First-principles data

| crystal | symmetry | functional | result |
|---|---|---|---|
| Pd8Bi4S | Pmm2 | r2SCAN meta-GGA | palladium 4d occupation number per atom 9.3; centre of gravity of the occupied Pd 4d states with respect to the Fermi energy -2.76 eV; bismuth 6s occupation number per atom 1.8; centre of gravity of the occupied Bi 6s states with respect to the Fermi energy -11.03 eV; bismuth 6p occupation number per atom 3.0; centre of gravity of the occupied Bi 6p states with respect to the Fermi energy -3.71 eV |
| Y5PtBi2 | Pnma | r²SCAN+rVV10 | yttrium 4d occupation number per atom 2.0; centre of gravity of the occupied Y 4d states with respect to the Fermi energy -2.09 eV; platinum 5d occupation number per atom 8.8; centre of gravity of the occupied Pt 5d states with respect to the Fermi energy -3.85 eV; bismuth 6s occupation number per atom 1.6; centre of gravity of the occupied Bi 6s states with respect to the Fermi energy -11.50 eV |
| C15H18ClNO | P21 | r²SCAN+rVV10 | carbon 2p occupation number per atom 2.9; VBM-referenced center of mass of the occupied C 2p partial DOS -4.47 eV; hydrogen 1s occupation number per atom 0.7; VBM-referenced center of mass of the occupied H 1s partial DOS -5.07 eV; oxygen 2p occupation number per atom 4.7; VBM-referenced center of mass of the occupied O 2p partial DOS -2.80 eV |
| Hg4Te3S | P-4m2 | r²SCAN+rVV10 | mercury 5d occupation number per atom 10; centre of gravity of the occupied Hg 5d states with respect to the Fermi energy -7.01 eV; tellurium 5s occupation number per atom 1.9; centre of gravity of the occupied Te 5s states with respect to the Fermi energy -11.33 eV; tellurium 5p occupation number per atom 4.8; centre of gravity of the occupied Te 5p states with respect to the Fermi energy -2.46 eV |
| TaTe2Cl6 | P-1 | r²SCAN+rVV10 | tantalum 5d occupation number per atom 3.2; tellurium 5s occupation number per atom 1.9; VBM-referenced center of mass of the occupied Te 5s partial DOS -10.63 eV; tellurium 5p occupation number per atom 3.7; VBM-referenced center of mass of the occupied Te 5p partial DOS -2.38 eV; chlorine 3p occupation number per atom 5.4 |
| Mg2ZnMnO4 | I-42m | r²SCAN+U | zinc 3d occupation number per atom 9.9; VBM-referenced center of mass of the occupied Zn 3d partial DOS -5.08 eV; manganese 3d occupation number per atom 5.2; VBM-referenced center of mass of the occupied Mn 3d partial DOS -2.12 eV; oxygen 2p occupation number per atom 5.4; VBM-referenced center of mass of the occupied O 2p partial DOS -3.09 eV |
| Ba8Hf3Sb4O24 | I4/mmm | r2SCAN meta-GGA | antimony 5p occupation number per atom 1.1; VBM-referenced center of mass of the occupied Sb 5p partial DOS -4.35 eV; oxygen 2p occupation number per atom 5.2; VBM-referenced center of mass of the occupied O 2p partial DOS -1.86 eV |
| C9H10Cl2CuN2 | P-1 | r²SCAN+rVV10 | carbon 2p occupation number per atom 2.8; VBM-referenced center of mass of the occupied C 2p partial DOS -4.79 eV; chlorine 3p occupation number per atom 5.6; VBM-referenced center of mass of the occupied Cl 3p partial DOS -1.36 eV |
| CuAgIn | Pnma | r2SCAN meta-GGA | indium 5p occupation number per atom 2.6; centre of gravity of the occupied In 5p states with respect to the Fermi energy -3.60 eV |
| Ti2OsPtSb2 | I-42d | r2SCAN meta-GGA | antimony 5s occupation number per atom 1.6; VBM-referenced center of mass of the occupied Sb 5s partial DOS -10.12 eV; antimony 5p occupation number per atom 3.6; VBM-referenced center of mass of the occupied Sb 5p partial DOS -3.70 eV |
| Ba8PtAs2 | C2/m | r2SCAN meta-GGA | barium 5p occupation number per atom 6.0; centre of gravity of the occupied Ba 5p states with respect to the Fermi energy -14.55 eV; platinum 5d occupation number per atom 9.5; centre of gravity of the occupied Pt 5d states with respect to the Fermi energy -3.08 eV; arsenic 4s occupation number per atom 1.9; centre of gravity of the occupied As 4s states with respect to the Fermi energy -10.01 eV |
| Y4CNSe2 | P2/m | r2SCAN meta-GGA | yttrium 4d occupation number per atom 1.7; centre of gravity of the occupied Y 4d states with respect to the Fermi energy -3.32 eV; carbon 2p occupation number per atom 3.4; centre of gravity of the occupied C 2p states with respect to the Fermi energy -2.19 eV; nitrogen 2p occupation number per atom 4.2; centre of gravity of the occupied N 2p states with respect to the Fermi energy -3.58 eV |
| Nb6WMn | I4/mmm | r2SCAN meta-GGA | niobium 4d occupation number per atom 4.3; centre of gravity of the occupied Nb 4d states with respect to the Fermi energy -1.88 eV; tungsten 5d occupation number per atom 5.0; centre of gravity of the occupied W 5d states with respect to the Fermi energy -2.00 eV; manganese 3d occupation number per atom 5.6; centre of gravity of the occupied Mn 3d states with respect to the Fermi energy -2.35 eV |
| InNbTeO5(TeO3) | Pca21 | r2SCAN meta-GGA | indium 5s occupation number per atom 0.6; VBM-referenced center of mass of the occupied In 5s partial DOS -5.76 eV; indium 5p occupation number per atom 0.7; VBM-referenced center of mass of the occupied In 5p partial DOS -4.15 eV; niobium 4d occupation number per atom 2.5; VBM-referenced center of mass of the occupied Nb 4d partial DOS -3.80 eV |
| Ta3NbW2 | P4/mmm | r2SCAN meta-GGA | tantalum 5d occupation number per atom 4.0; centre of gravity of the occupied Ta 5d states with respect to the Fermi energy -1.98 eV; niobium 4d occupation number per atom 4.3; centre of gravity of the occupied Nb 4d states with respect to the Fermi energy -1.71 eV; tungsten 5d occupation number per atom 5.0; centre of gravity of the occupied W 5d states with respect to the Fermi energy -2.03 eV |
| Sr2HoMoO6 | P21/c | r²SCAN+U | holmium 5d occupation number per atom 1.3; VBM-referenced center of mass of the occupied Ho 5d partial DOS -4.02 eV; molybdenum 4d occupation number per atom 3.5; VBM-referenced center of mass of the occupied Mo 4d partial DOS -4.93 eV; oxygen 2p occupation number per atom 5.0; VBM-referenced center of mass of the occupied O 2p partial DOS -3.45 eV |